First-principles data

* PbPdS2 [Imma, orthorhombic], pressure: 2 GPa: r²SCAN volume 21.4 Å3/atom